GGA-PBEsol predicts that ordered In0.5Ga0.5P0.5Sb0.5(11-20) surface (#160) (8.6 Å film) has a valence band maximum below the vacuum level of 4.73 eV. WC gives the (100) surface of AlB2N3 (I-4m2) (6.8 Å film) a valence band maximum below the vacuum level of 5.44 eV. r2SCAN+rVV10 predicts that ordered In0.6Al0.2Ga0.2P(010) surface (#8) (6.0 Å film) has a valence band maximum below the vacuum level of 5.59 eV. r2SCAN+D3(BJ) predicts that a 2D sheet of ordered In0.5Ga0.5S (#160) (3 layers) (remark: doubtful) has a valence band maximum below the vacuum level of 6.55 eV. WC predicts that beta-Si3N4(0001) surface (#176) (7.3 Å film) has a valence band maximum below the vacuum level of 5.80 eV. PBE+D3 gives a sheet of BiSbSeTe2 (P2/m) (3 layers) a valence band maximum below the vacuum level of 4.93 eV. GGA-PBEsol predicts that a (001) film of SnO2 (about 8 Å thick, with Hf for the outermost Sn) has a valence band maximum below the vacuum level of 5.12 eV. HSE06 gives the (010) surface of HfZrO4 (P21/m) (7.1 Å film) a valence band maximum below the vacuum level of 6.86 eV. PBE+D3(BJ) gives a 2D sheet of monoclinic InSe (#12) (4 layers) a valence band maximum below the vacuum level of 5.42 eV. r²SCAN predicts that the (010) surface of Zn5S2Se2Te (Imm2) (6.0 Å film) has a valence band maximum below the vacuum level of 5.40 eV. rev-vdW-DF2 gives a 2D sheet of Br1 Ge1 I1 (#156) (1 layer) (remark: doubtful) a valence band maximum below the vacuum level of 6.17 eV. r2SCAN+D3(BJ) predicts that a 2D sheet of ordered Sn0.5Ge0.5Se2 (#10) (3 layers) has a valence band maximum below the vacuum level of 5.98 eV.